Computed values

| compound | system | method | remark | reaction energy from isolated reactants to isolated products [eV] |
|---|---|---|---|---|
| HfO<sub>2</sub> over a SiO<sub>2</sub> interfacial layer on Si(110) | Si dangling bond (backed by three Si, a centre of the Pb family) near the interface, 0.8 Å into the Si from interface 4, the lower (110) face of Si against SiO2, total charge 0, reaction: Si• + H2 → Si-H + H | HSE | one path at one site in one model; this method missed its lab check | 1.17 |
| SiO<sub>2</sub> on Si(110) | Si dangling bond (backed by three Si, a centre of the Pb family) near the interface, 0.9 Å into the Si from interface 1, total charge 0, reaction: Si• + H2 → Si-H + H | RPBE | one path at one site in one model; the same calculation in HSE06 missed its lab check | 1.30 |
| a Ge dangling bond (backed by two Ge and one Si) near the interface of SiO2 on relaxed Si0.25Ge0.75(001) | 0.5 Å into the Si0.25Ge0.75 from interface 2, total charge 0, reaction: Ge• + HCl → Ge-Cl + H | r2SCAN+rVV10 | one path at one site in one model; not checked against measurements | 0.93 |
| SiO<sub>2</sub> on biaxially strained Si<sub>0.75</sub>Ge<sub>0.25</sub>(110) (in-plane lattice constant of Si) | Si dangling bond (backed by three Si, a centre of the Pb family) near the interface, 0.9 Å into the Si0.75Ge0.25 from interface 1, total charge 0, reaction: Si• + H2 → Si-H + H | r²SCAN | one path at one site in one model; the same calculation in HSE06 missed its lab check | 1.23 |
| dangling bond of C3≡Si• type near the SiO<sub>2</sub>/4H-SiC(1-100) interface | 0.2 Å into the 4H-SiC from interface 1, total charge 0, reaction: Si• + HF → Si-F + H | RPBE | one path at one site in one model; not checked against measurements | -0.10 |
| near-interface Si dangling bond backed by three O, SiO<sub>2</sub> on Si<sub>0.5</sub>Ge<sub>0.5</sub>(001) strained to Si | 3.6 Å into the amorphous SiO2 from interface 2, total charge 0, reaction: Si• + HF → Si-F + H | HSE | one path at one site in one model; not checked against measurements | -0.99 |